DFT results

monoclinic ClF$_{2}$RbSn (Cm) by r²SCAN+rVV10 shifted to the HSE06 gap → optical absorption edge at 1 μm⁻¹ (direct transitions only) 4.78 eV, calculated optical absorption onset relative to E$_{g}$ 0.30 eV, optical absorption edge at 10 μm⁻¹ (direct transitions only) 5.04 eV, absorption coefficient at 589 nm from direct transitions 0.00 per μm, photovoltaic efficiency limit of a 0.5 μm film from direct optical transitions 0.0 %
trigonal MoNaO$_{8}$S$_{2}$ (P-3) by r²SCAN+U shifted to the HSE06 gap → optical absorption edge at 1 μm⁻¹ (direct transitions only) 4.81 eV, calculated optical absorption onset relative to E$_{g}$ 0.84 eV, optical absorption edge at 10 μm⁻¹ (direct transitions only) 5.24 eV, absorption coefficient at 589 nm from direct transitions 0.00 per μm, photovoltaic efficiency limit of a 0.5 μm film from direct optical transitions 0.0 %
rhombohedral F$_{6}$LiOs (R-3) by r²SCAN shifted to the HSE06 gap → optical absorption edge at 1 μm⁻¹ (direct transitions only) 3.73 eV, calculated optical absorption onset relative to E$_{g}$ 0.13 eV, optical absorption edge at 10 μm⁻¹ (direct transitions only) 3.85 eV, absorption coefficient at 589 nm from direct transitions 0.00 per μm, photovoltaic efficiency limit of a 0.5 μm film from direct optical transitions 0.5 %
LaNdCu2O4 (P-3m1) by r²SCAN shifted to the HSE06 gap (remark: 4f levels left out) → optical absorption edge at 1 μm⁻¹ (direct transitions only) 3.89 eV, calculated optical absorption onset relative to E$_{g}$ 0.11 eV, optical absorption edge at 10 μm⁻¹ (direct transitions only) 4.06 eV, absorption coefficient at 589 nm from direct transitions 0.00 per μm, photovoltaic efficiency limit of a 0.5 μm film from direct optical transitions 0.1 %
monoclinic Cl$_{7}$CsSc$_{2}$ (P2$_{1}$/m) by r²SCAN+rVV10 shifted to the HSE06 gap → optical absorption edge at 1 μm⁻¹ (direct transitions only) 4.83 eV, calculated optical absorption onset relative to E$_{g}$ 0.14 eV, optical absorption edge at 10 μm⁻¹ (direct transitions only) 5.22 eV, absorption coefficient at 589 nm from direct transitions 0.00 per μm, photovoltaic efficiency limit of a 0.5 μm film from direct optical transitions 0.0 %
4H-BaMn$_{2}$O$_{6}$Sr by r²SCAN+U shifted to the HSE06 gap → optical absorption edge at 1 μm⁻¹ (direct transitions only) 3.69 eV, calculated optical absorption onset relative to E$_{g}$ 0.25 eV, optical absorption edge at 10 μm⁻¹ (direct transitions only) 3.85 eV, absorption coefficient at 589 nm from direct transitions 0.00 per μm, photovoltaic efficiency limit of a 0.5 μm film from direct optical transitions 0.6 %
layered perovskite potassium tetrafluorozincate by r²SCAN shifted to the HSE06 gap → optical absorption edge at 1 μm⁻¹ (direct transitions only) 8.16 eV, calculated optical absorption onset relative to E$_{g}$ 1.36 eV, optical absorption edge at 10 μm⁻¹ (direct transitions only) 8.67 eV, absorption coefficient at 589 nm from direct transitions 0.00 per μm, photovoltaic efficiency limit of a 0.5 μm film from direct optical transitions 0.0 %
monoclinic CaGeO$_{5}$Pb (C2/c) by r²SCAN shifted to the HSE06 gap → optical absorption edge at 1 μm⁻¹ (direct transitions only) 3.50 eV, calculated optical absorption onset relative to E$_{g}$ 0.55 eV, optical absorption edge at 10 μm⁻¹ (direct transitions only) 4.04 eV, absorption coefficient at 589 nm from direct transitions 0.00 per μm, photovoltaic efficiency limit of a 0.5 μm film from direct optical transitions 1.1 %